## Ga3AlN2As2 in Cmm2, on the lattice of Ga3AlN2P2
DFT (LDA) results
mean density of states in a window of roughly ±0.2 eV centred on E_F: 0.135 states/eV per atom

## orthorhombic ordered Cu₃Al₀.₅Ga₀.₅ in Pmm2, #25, at 15 GPa
DFT-PBE results
mean density of states in a window of roughly ±0.2 eV centred on E_F: 0.295 states/eV per atom

## Ge2SbGaTe5 in P3m1
rVV10 results
mean density of states in a window of roughly ±0.2 eV centred on E_F: 0.348 states/eV per atom

## fcc Tl
LAK results
mean density of states in a window of roughly ±0.2 eV centred on E_F: 0.834 states/eV per atom
mean carrier speed at the Fermi energy: 8.724 10⁵ m/s

## orthorhombic NbTiV₂Si₄ in Pmmm, #47
DFT-PBEsol results
mean density of states in a window of roughly ±0.2 eV centred on E_F: 0.670 states/eV per atom

## Fe2SeTe in P-6m2
rSCAN results
mean density of states in a window of roughly ±0.2 eV centred on E_F: 0.823 states/eV per atom
spin polarization ratio near the Fermi energy: -43.00 %
highest spin moment of any atom: 2.349 μB

## CaCu5-type SrCu5 in P6/mmm, -3% biaxial strain in the (0001) plane, other dimensions held
DFT (LDA) results
mean density of states in a window of roughly ±0.2 eV centred on E_F: 0.471 states/eV per atom
strain energy: 19.34 meV/atom
avg. in-plane stress (+ = tension): -7.276 GPa

## orthorhombic Pt₂PbSi in Pmc2₁, #26
DFT (LDA) results
mean density of states in a window of roughly ±0.2 eV centred on E_F: 0.430 states/eV per atom